Computed values

Task: estimate the MACE-MPA-0 (machine-learned potential) result for Mn3Fe4 [R3m] (remark: not the ground state; without LO-TO splitting).
Answer: highest zone-center phonon frequency 209 cm⁻¹

Q: What does rVV10 give for monoclinic AgCrO₃F [C2/m] (remark: without LO-TO splitting)?
A: The highest zone-center phonon frequency is 932 cm⁻¹.

Task: estimate the PET-OMat-S (machine-learned potential) result for orthorhombic Y₂IrSi [Amm2] (remark: without LO-TO splitting).
Answer: highest zone-center phonon frequency 312 cm⁻¹

Q: What does GGA-PBEsol give for hexagonal Y₃RuGa₃Ge₂ [P6̄2m] (remark: without LO-TO splitting)?
A: The highest zone-center phonon frequency is 222 cm⁻¹.

Task: estimate the GGA-PBEsol result for tetragonal Ta₈Co [I4/mmm] (remark: without LO-TO splitting).
Answer: highest zone-center phonon frequency 182 cm⁻¹

Task: estimate the GGA-PBEsol result for tetragonal Y₃CuZn₂ [P4/mmm] (remark: without LO-TO splitting).
Answer: highest zone-center phonon frequency 156 cm⁻¹

Task: estimate the SevenNet-0 (machine-learned potential) result for rhombohedral IrRh₂CoAl₄ [R3̄m] (remark: without LO-TO splitting).
Answer: highest zone-center phonon frequency 289 cm⁻¹

Q: What does GGA-PBEsol give for rhombohedral Fe₆Co [R3̄m] (remark: without LO-TO splitting)?
A: The highest zone-center phonon frequency is 305 cm⁻¹.

Q: What does GGA-PBEsol give for tetragonal LaAuZn₂Ge [I4mm] (remark: without LO-TO splitting)?
A: The highest zone-center phonon frequency is 207 cm⁻¹.

Task: estimate the rVV10 result for orthorhombic Pd₂S₃ [Pmmn] (remark: without LO-TO splitting).
Answer: highest zone-center phonon frequency 421 cm⁻¹

Q: What does GGA-PBEsol give for orthorhombic V₃Cu [Cmmm] (remark: without LO-TO splitting)?
A: The highest zone-center phonon frequency is 284 cm⁻¹.

Q: What does MACE-MPA-0 (machine-learned potential) give for orthorhombic Y₇Pd₂Se₂ [Imm2] (remark: without LO-TO splitting)?
A: The highest zone-center phonon frequency is 154 cm⁻¹.